Calculations on the antipolar Pbca phase of Hf₀.₅Zr₀.₅O₂ (Hf₁₆Zr₁₆O₆₄ SQS supercell, one configuration, matched to the polar phase's (111) plane at 0% biaxial strain, own lowest-energy orientation) with r2SCAN+rVV10 yield an effective coordination number of Hf of 6.9, a mean bond length of Hf of 2.138 Å, an effective coordination number of Zr of 6.8, a mean bond length of Zr of 2.150 Å, an effective coordination number of O of 3.5 and a mean bond length of O of 2.142 Å.
With r2SCAN+rVV10, we obtain for monoclinic P21/c HfO₂ (in-plane lattice fixed to the polar phase's (001) plane at +3% biaxial strain, most stable orientation of this phase) an effective coordination number of Hf of 6.7, a mean bond length of Hf of 2.130 Å, an effective coordination number of O of 3.4 and a mean bond length of O of 2.133 Å.